| Crystal | Space group | System | Method | Remark | Result |
|---|---|---|---|---|---|
| Hf2GaB | R3m, #160 | - | MS-B86bl | doubtful: it includes the strain energy of another functional's geometry | enthalpy of formation -0.42 eV per atom |
| Sc3InSe6 | R3, #146 | - | r2SCAN | - | computed energy gap 1.24 eV |
| CoNiPt2 | Pmmm, #47 | 3 + 3 superlattice | PBEsol | - | mass per unit volume 16.38 g/cm3; average nearest-neighbor distance ⟨dNN⟩ 2.609 Å; unit cell dimension a 2.666 Å; unit cell dimension b 3.619 Å; lattice constant c 16.01 Å; mean bond length at the Ni site for 12-fold coordination 2.632 Å |
| MoWPt4Co2 | Amm2, #38 | 1 + 1 superlattice | optB88-vdW | - | density of states N(E) averaged over approximately EF ± 0.4 eV 0.984 states/eV per atom; spin polarization near the Fermi level -11.85 %; highest spin moment of any atom 0.418 μ_B |
| NiSnSb2 | P3m1, #156 | - | MACE-MPA-0 (machine-learned potential) | - | bulk modulus B0 51 GPa |
| TiGaRuIr | P3m1, #156 | 3 + 3 superlattice | HSE06 | doubtful: it includes the strain energy of another functional's geometry | enthalpy of formation -0.93 eV per atom |
| NiO2 | - | isolated sheet, two layers, turned 180°, O over O | TASK | - | E_vac − E_CBM 6.93 eV |
| Mg2Cd4AlGa | Amm2, #38 | 1 + 1 superlattice | SG4 | - | computed energy gap 0.00 eV |
| Sc2AsS | R-3m, #166 | - | PBEsol | - | Debye temperature from elastic wave velocities 473.9 K |
| CrB-type YGe | Cmcm | - | r2SCAN | - | average volume per atom 22.7 Å³ per atom |
| Zr2Mn2GaGeC2 | P-6m2, #187 | 1 + 1 superlattice | MS1 | - | density of states N(E) averaged over approximately EF ± 0.4 eV 0.381 states/eV per atom; spin polarization near the Fermi level -9.39 %; highest spin moment of any atom 1.672 μ_B |
| ZrRhPdAg | Pmmm, #47 | - | SCAN | - | density of states N(E) averaged over approximately EF ± 0.4 eV 0.278 states/eV per atom |